DFT results

We ran r²SCAN+rVV10 on LiHgI3 (space group I-4) and found that its heat of formation is -0.7 eV per atom.